## cubic AgLaSrGe in No. 216
LAK results
remark: doubtful
density of states within about 0.2 eV of the Fermi energy: 0.395 states/eV per atom
mean magnitude of the group velocity on the Fermi surface: 3.622 10⁵ m/s